Simulation summary

non-crystalline (HfO$_{2}$)$_{0.857}$(Lu$_{2}$O$_{3}$)$_{0.143}$
functional: r2SCAN
remark: a learned potential made the glass
ε$_{s}$: 18.3

non-crystalline Ge$_{43}$Sb$_{6}$Te$_{23}$S$_{28}$ (at.%)
functional: r2SCAN
remark: a learned potential made the glass
ε$_{s}$: 26.0

non-crystalline (ZnO)$_{0.593}$(Ga$_{2}$O$_{3}$)$_{0.235}$(SnO$_{2}$)$_{0.173}$
functional: r2SCAN
remark: a learned potential made the glass
ε$_{s}$: 12.4

amorphous Al43Hf30Si16Sc11 oxide
functional: r2SCAN
remark: a learned potential made the glass
ε$_{s}$: 11.1

amorphous aluminum zirconium silicon magnesium oxide (Al₀.₅₂Zr₀.₂Si₀.₁₉Mg₀.₀₉O₁.₆₅)
functional: r2SCAN
remark: a learned potential made the glass
ε$_{s}$: 9.60

amorphous Nb76Ge13Ga11 oxide
functional: r2SCAN
remark: a learned potential made the glass
ε$_{s}$: 16.9

non-crystalline (In$_{2}$O$_{3}$)$_{0.183}$(SnO$_{2}$)$_{0.343}$(ZnO)$_{0.249}$(HfO$_{2}$)$_{0.225}$
functional: r2SCAN
remark: a learned potential made the glass
ε$_{s}$: 15.2

amorphous Si77Mg14Sr9 oxide
functional: r2SCAN
remark: a learned potential made the glass
ε$_{s}$: 5.62

non-crystalline (Nb$_{2}$O$_{5}$)$_{0.199}$(Al$_{2}$O$_{3}$)$_{0.043}$(TeO$_{2}$)$_{0.758}$
functional: r2SCAN
remark: a learned potential made the glass
ε$_{s}$: 22.4

non-crystalline Si$_{28}$Te$_{58}$Se$_{14}$ (at.%)
functional: r2SCAN
remark: a learned potential made the glass
ε$_{s}$: 11.1

non-crystalline Si$_{57}$H$_{43}$ (1.748 g/cm3)
functional: r2SCAN
remark: a learned potential made the glass
ε$_{s}$: 8.57

non-crystalline (HfO$_{2}$)$_{0.513}$(MgO)$_{0.462}$(Nb$_{2}$O$_{5}$)$_{0.026}$
functional: r2SCAN
remark: a learned potential made the glass
ε$_{s}$: 17.1

non-crystalline Si$_{0.91}$Ca$_{0.09}$O$_{0.317}$N$_{1.062}$
functional: r2SCAN
remark: a learned potential made the glass
ε$_{s}$: 8.63

non-crystalline (Ta$_{2}$O$_{5}$)$_{0.869}$(TeO$_{2}$)$_{0.131}$
functional: r2SCAN
remark: a learned potential made the glass
ε$_{s}$: 18.6

non-crystalline (Al$_{2}$O$_{3}$)$_{0.476}$(B$_{2}$O$_{3}$)$_{0.429}$(ZrO$_{2}$)$_{0.095}$
functional: r2SCAN
remark: a learned potential made the glass
ε$_{s}$: 6.51

non-crystalline (HfO$_{2}$)$_{0.571}$(La$_{2}$O$_{3}$)$_{0.143}$(TeO$_{2}$)$_{0.286}$
functional: r2SCAN
remark: a learned potential made the glass
ε$_{s}$: 18.6

non-crystalline (Ta$_{2}$O$_{5}$)$_{0.291}$(HfO$_{2}$)$_{0.507}$(La$_{2}$O$_{3}$)$_{0.201}$
functional: r2SCAN
remark: a learned potential made the glass
ε$_{s}$: 20.2

non-crystalline (Al$_{2}$O$_{3}$)$_{0.328}$(SiO$_{2}$)$_{0.473}$(La$_{2}$O$_{3}$)$_{0.198}$
functional: r2SCAN
remark: a learned potential made the glass
ε$_{s}$: 11.4

non-crystalline (SiO$_{2}$)$_{0.547}$(ZnO)$_{0.232}$(CaO)$_{0.168}$(P$_{2}$O$_{5}$)$_{0.053}$
functional: r2SCAN
remark: a learned potential made the glass
ε$_{s}$: 6.40

non-crystalline (SiO$_{2}$)$_{0.89}$(SrO)$_{0.11}$
functional: r2SCAN
remark: a learned potential made the glass
ε$_{s}$: 4.76

non-crystalline Si$_{0.58}$B$_{0.42}$O$_{1.392}$N$_{0.265}$
functional: r2SCAN
remark: a learned potential made the glass
ε$_{s}$: 4.27

non-crystalline (Ta$_{2}$O$_{5}$)$_{0.397}$(TiO$_{2}$)$_{0.529}$(Bi$_{2}$O$_{3}$)$_{0.074}$
functional: r2SCAN
remark: a learned potential made the glass
ε$_{s}$: 25.8

non-crystalline (SiO$_{2}$)$_{0.671}$(La$_{2}$O$_{3}$)$_{0.22}$(MgO)$_{0.11}$
functional: r2SCAN
remark: a learned potential made the glass
ε$_{s}$: 11.6

non-crystalline (Al$_{2}$O$_{3}$)$_{0.66}$(Y$_{2}$O$_{3}$)$_{0.34}$
functional: r2SCAN
remark: a learned potential made the glass
ε$_{s}$: 13.1

amorphous Si89Ba11 oxide
functional: r2SCAN
remark: a learned potential made the glass
ε$_{s}$: 5.22

non-crystalline (SiO$_{2}$)$_{0.969}$(Li$_{2}$O)$_{0.031}$
functional: r2SCAN
remark: a learned potential made the glass
ε$_{s}$: 3.97

non-crystalline Ga$_{20}$As$_{44}$Se$_{36}$ (at.%)
functional: r2SCAN
remark: a learned potential made the glass
ε$_{s}$: 13.4

amorphous Al58Hf25Sr11Zr6 oxynitride with 43% N
functional: r2SCAN
remark: a learned potential made the glass
ε$_{s}$: 14.4

non-crystalline Ge$_{16}$As$_{18}$P$_{7}$Se$_{59}$ (at.%)
functional: r2SCAN
remark: a learned potential made the glass
ε$_{s}$: 9.45

non-crystalline (HfO$_{2}$)$_{0.742}$(Y$_{2}$O$_{3}$)$_{0.195}$(Ta$_{2}$O$_{5}$)$_{0.063}$
functional: r2SCAN
remark: a learned potential made the glass
ε$_{s}$: 19.3

non-crystalline Si$_{39}$C$_{41}$N$_{13}$O$_{7}$ (at.%, 2.547 g/cm3)
functional: r2SCAN
remark: a learned potential made the glass
ε$_{s}$: 10.8

non-crystalline (TiO$_{2}$)$_{0.953}$(Nb$_{2}$O$_{5}$)$_{0.047}$
functional: r2SCAN
remark: a learned potential made the glass
ε$_{s}$: 30.6